Calculated properties

Crystal; Space group; Case; Theory; Remark; Result; measured
TiMo₃N₄; P-3m1; B_N defect (next to 3 Mo and 3 Ti), doped with 25% boron and biaxially strained by +2% in the (0001) plane; LDA; -; N(E) within ~0.4 eV of EF 0.446 states/eV per atom; -
CdSn₅O₆; Pm; -; PBE+D3(BJ); -; N(E) within ~0.4 eV of EF 0.100 states/eV per atom; -
(010)-oriented Sc₂TiSiO₇ surface; Cm; 12.9 Å slab; WC; -; ionization potential 6.25 eV; -
4H-stannic sulfide; P6₃mc; free-standing 2D crystal, 2L; PBE0@PBE; -; E_vac − E_CBM 4.71 eV; SnS2 (P-3m1): electron affinity 4.16 eV (single crystal, 300 K, slight surface contamination, possible band bending, XPS and IPES)
Hf₂Zr₄C₃N₃; C2/m; -; LDA; -; "N(E) within ~0.4 eV of EF 0.268 states/eV per atom; mixing energy relative to Zr₂CN and Hf₂CN in the C2/m structure 3.411 meV per atom"; -
(001)-oriented rock-salt lead monotelluride surface; -; 6.6 Å slab; PBEsol; -; surface energy σ 0.20 J/m^2; -
delafossite CuInO2; R-3m; Ni substituting for Cu, 1 in 7; PBEsol; -; "cell spin magnetic moment 1.074 μ_B; maximum spin magnetic moment on a single atom 0.923 μ_B"; -
ordered Sn₀.₇₅Si₀.₂₅; P-4m2; -; PBE; -; volume per atom 32.1 A^3/atom; -
FeCoNi₂B₄; Pm; neutral Fe_Ni defect (site 2 of 2), 32-atom simulation cell; LDA; -; "average displacement of first-nearest-neighbor atoms away from the defect site -0.030 Å; maximum host-atom displacement Δr_max 0.046 Å"; -
WMoO6; Pc; -; HSEsol; -; "calculated largest energy gap near the Fermi level 2.768 eV; calculated energy gap between occupied and unoccupied states 2.768 eV"; -
PbSnO2; P4mm; sheet, 3 layers; HSE06@PBE; doubtful; E_vac − E_CBM 5.05 eV; -
HfNF; Pmn21; (100) surface, 5.0 Å film; HSEsol; -; calculated minimum direct band gap 3.215 eV; -